DFT results

Compound, Symmetry, measured, Functional, Result
Ge5Te4I2, "Cm, monoclinic", -, vdW-DF-cx, mass per unit volume 5.92 g/cc
spinel cadmium indate, "Fd-3m, cubic", "density = 6.92 g/cm³ (spinel, powder)", r2SCAN, mass per unit volume 6.93 g/cc; E_hull (compound itself excluded from the hull) -17 meV/atom; E_coh per atom 4.16 eV atom⁻¹
SrSn3, P4mm, -, r2SCAN, mass per unit volume 6.13 g/cc; E_hull (compound itself excluded from the hull) 53 meV/atom; E_coh per atom 3.29 eV atom⁻¹; DOS(E_F) 0.25 per eV per atom
CeMgNi4, "F-43m, cubic", -, r2SCAN, mass per unit volume 7.86 g/cc; E_hull (compound itself excluded from the hull) -40 meV/atom; E_coh per atom 4.38 eV atom⁻¹; DOS(E_F) 0.28 per eV per atom
sodium hexafluoroyttrate, "R3, rhombohedral", -, r2SCAN, mass per unit volume 3.14 g/cc; E_hull (compound itself excluded from the hull) 54 meV/atom; E_coh per atom 4.79 eV atom⁻¹
LuBeF5, "I212121, orthorhombic", -, r2SCAN, mass per unit volume 5.10 g/cc; E_coh per atom 5.76 eV atom⁻¹
Cs2PtTe, P-3m1, -, r2SCAN+rVV10, mass per unit volume 5.95 g/cc; E_coh per atom 3.20 eV atom⁻¹
NaHS·H2O, C2/m, -, rev-vdW-DF2, mass per unit volume 1.36 g/cc; E_hull (compound itself excluded from the hull) -3 meV/atom
KBiZr2O6, R3, -, r2SCAN, mass per unit volume 6.08 g/cc; E_hull (compound itself excluded from the hull) 11 meV/atom; E_coh per atom 5.99 eV atom⁻¹
KTl2TaS4, "I-42m, tetragonal", -, r2SCAN+rVV10, mass per unit volume 5.61 g/cc; E_hull (compound itself excluded from the hull) 7 meV/atom; E_coh per atom 4.30 eV atom⁻¹
Dy2Pd3PbBi, R3m, -, r2SCAN, mass per unit volume 11.36 g/cc; E_hull (compound itself excluded from the hull) 53 meV/atom; DOS(E_F) 0.39 per eV per atom
W3O6(BO3)2, "P1, triclinic", -, PBEsol, mass per unit volume 5.11 g/cc
pyrochlore potassium tantalum oxide, -, "KTaO3 (cubic perovskite, Pm-3m): density = 7.022 g/cm³ (calculated from crystal structure)", r2SCAN, mass per unit volume 6.02 g/cc; E_hull (compound itself excluded from the hull) 47 meV/atom; E_coh per atom 6.35 eV atom⁻¹
BaH2S2, "Cmc21, orthorhombic", -, r2SCAN+rVV10, mass per unit volume 3.04 g/cc; E_hull (compound itself excluded from the hull) 51 meV/atom; E_coh per atom 3.67 eV atom⁻¹
MgPdF6, "R-3, rhombohedral", "density = 4.21 g/cm³ (LiSbF6 type, X-ray)", r2SCAN, mass per unit volume 4.23 g/cc; E_hull (compound itself excluded from the hull) -69 meV/atom; E_coh per atom 3.74 eV atom⁻¹
KAgMgTe2, "P3m1, trigonal", -, r2SCAN+rVV10, mass per unit volume 4.56 g/cc; E_hull (compound itself excluded from the hull) 8 meV/atom; E_coh per atom 3.05 eV atom⁻¹
LuCdCBr, P-3m1, -, r2SCAN+D4, mass per unit volume 7.88 g/cc
InTeI, P21/c, "density = 5.07 g/cm³ (monoclinic, experimental density, not X-ray)", r2SCAN+rVV10, mass per unit volume 5.24 g/cc; E_hull (compound itself excluded from the hull) -27 meV/atom; E_coh per atom 2.73 eV atom⁻¹
BaBe2N2, "I4/mcm, tetragonal", -, r2SCAN, mass per unit volume 4.53 g/cc; E_hull (compound itself excluded from the hull) -109 meV/atom; E_coh per atom 4.99 eV atom⁻¹
SrMg4Sn3, "P4/mmm, tetragonal", -, r2SCAN, mass per unit volume 4.12 g/cc; E_coh per atom 2.71 eV atom⁻¹; DOS(E_F) 0.113 per eV per atom
B2 PtAl, Pm-3m, PtAl (P213): density = 12.8 g/cm³ (X-ray), r2SCAN, mass per unit volume 12.79 g/cc; E_coh per atom 5.62 eV atom⁻¹; DOS(E_F) 0.313 per eV per atom
Lu2C3Cl2, "P-3m1, trigonal", -, r2SCAN+D4, mass per unit volume 5.78 g/cc
LiVIrGa, "F-43m, cubic", -, r2SCAN+rVV10, mass per unit volume 10.20 g/cc; E_hull (compound itself excluded from the hull) -35 meV/atom; E_coh per atom 4.86 eV atom⁻¹
Rb3RhH6, "P-3m1, trigonal", -, r2SCAN, mass per unit volume 2.70 g/cc; E_hull (compound itself excluded from the hull) 30 meV/atom; E_coh per atom 2.53 eV atom⁻¹